Computed values

formula	space group	case	theory	remark	result
Q³ α-cristobalite SiO2(101) surface (4.9 SiOH nm⁻²)	-	gain peak (mostly the symmetric C-H stretch of CH2 bonded to two C) in the infrared difference spectrum (after less before, reacting groups only, field normal to the surface, 20 cm-1 line width) of the step Ru(chd)(CO)3 → Ru(chd)(CO)2* + CO (chd = 1,3-cyclohexadiene), 1.6 nm² per periodic cell	r2SCAN+rVV10	not checked against measurements; the product may have lower forms	infrared intensity gained (per cell, as that of one line of the same height) 35 km/mol
Zr2Al2O7 (amorphous)	-	reaction Al-O + HCl → Al-Cl + H-O of one molecule with one Al-O bond, one scissile bond (1.78 Å, chosen for a low TS), attacked Al center bound to 4 O, leaving-group O to 1 Al and 2 Zr at 93° and 104° to the scissile bond	PBE0-D3(BJ) on r2SCAN+rVV10 geometries	a learned potential made the glass; the molecule falls apart with no barrier; the attacked bond doesn't fully break	calculated gap of the cell at Γ (in the product) 5.73 eV
a-In–Ga–Zn–O with cation ratio In:Ga:Zn = 2:3:1	-	Ga atom (bonded to 4 O at 1.77 to 1.92 Å), quenched sample no. 7, free of defects	LAK on r2SCAN geometries	such values missed their lab check; a learned potential made the glass	quadrupole coupling C_Q of ⁷¹Ga -26.2 MHz
wurtzite-type GaN with beryllium substituted on 4.17% and zirconium on 4.17% of the cation sites	-	σ = 0, single SQS configuration, Ga44Be2Zr2N48	r2SCAN+rVV10	-	mean Born effective charge of N (perpendicular to c) -2.66 e; mean Born effective charge of N (along c) -2.80 e
W-N scission by HF at an oxidized W nitride surface (aqueous, cluster model WO2(OH)-NHWO2OH)	-	extra explicit waters: 3, etchant: 1 M, path: new group binds to the metal first	ωB97M-V/C-PCM//B3LYP-D4	this method missed its lab check; includes the metal's uptake of water; the metal may hold too few waters; forms with a further bridge, which can be much lower, were left out	Gibbs energy of the reactant complex relative to the separated reactants (25 °C) -49.5 kJ/mol; Gibbs energy of the first transition state relative to the separated reactants (W-F forms, 25 °C) -54.7 kJ/mol; Gibbs energy of the intermediate relative to the separated reactants (with the bond whole and a new group other than water on the metal, 25 °C) -58.3 kJ/mol; Gibbs energy of the product complex relative to the separated reactants (25 °C) -146.2 kJ/mol
W_Hf near the a-HfO2/monolayer WS2 interface	-	2.3 Å from interface 1 in a-HfO2, coordinated by 6 O	r2SCAN+rVV10	one site in one model; one charge is only metastable; the same calculation in HSE06 missed its lab check	transition level above valence band of monolayer WS2 (+1/0) 2.46 eV
IrSi	Pnma	S migration by the interstitial mechanism, on the way S takes a site of Si and pushes that atom out, in the slowest direction, along [010]	r2SCAN + harmonic transition-state theory	not checked against measurements; one saddle of the network is mostly a move of host atoms, with an assumed prefactor; most of the impurity would be trapped at vacancies, so a measured diffusivity would be lower	log10 of the diffusivity in m²/s (100 °C) -31.6; log10 of the diffusivity in m²/s (400 °C) -20.4; log10 of the diffusivity in m²/s (800 °C) -15.2; activation energy of diffusion (Arrhenius slope at 400 °C) 1.86 eV; log10 of the diffusion prefactor D0 in m²/s (400 °C) -6.4
CaTiO3 perovskite, 2 K_Ca + 1 V_O per 8 f.u.	-	lowest-energy config. found, stress = 0, SG Pm, pseudocubic a ≤ b ≤ c, single domain, 0 K, const. strain	LDA	the same calculation in r2SCAN+rVV10 missed its lab check; the perovskite cell's tilts and polarity may come from its cation order; the cell is polar, so this may be a frozen ferroelectric's response; r2SCAN+rVV10 overestimates undoped CaTiO3's permittivity	permittivity between fields of ±1 MV/cm (along a) 119; polarization induced by 1 MV/cm (along a) 10.47 μC/cm²; energy density stored at 1 MV/cm (along a) 4.65 J/cm³
Ni/Au(111) (single adatom, 3% biaxial tensile strain)	-	-	transition-state theory on PBEsol with r2SCAN+rVV10's prefactor	not checked against measurements; functionals disagree on its spin; the prefactor is assumed, and may be tenfold off	rate per path of exchange with a surface atom (25 °C) 1.4e+08 s⁻¹; rate per path of exchange with a surface atom (100 °C) 1.1e+09 s⁻¹; rate per path of exchange with a surface atom (250 °C) 1.1e+10 s⁻¹; rate per path of exchange with a surface atom (400 °C) 4.2e+10 s⁻¹
bare Ta(110) surface	-	ordered monolayer of the phosphonic acid C12H24F3O3P (R-PO(OH)2 → RPO3H* + ½ H2, R = 12,12,12-trifluorododecyl), 1-molecule cell, 3.26 molecules/nm²	r2SCAN+rVV10 on rev-vdW-DF2 geometries	not checked against measurements	reaction energy per molecule (from the uncoated surface and the gas, negative if favourable) -4.71 eV; work function of the uncoated surface 5.00 eV
Ga vacancy near the SiO2/Al0.25Ga0.75N interface, polar faces	-	at 3.2 Å into Al0.25Ga0.75N off interface 1, the Al0.25Ga0.75N (0001) metal-polar face bordering SiO2, with bonds to 4 N	r2SCAN	one site in one model; the same calculation in HSE06 missed its lab check	transition level above valence band of Al0.25Ga0.75N (0/-1) 1.10 eV; transition level above valence band of Al0.25Ga0.75N (-1/-2) 1.61 eV
saddle point for the gas-phase TaClI4 + HCl → TaCl2I3 + HI protonolysis reaction	-	via the spin-singlet route	ωB97X-D3(BJ)	-	magnitude of the imaginary frequency 627 cm-1; total Hirshfeld charge on the first reactant's atoms 0.03 e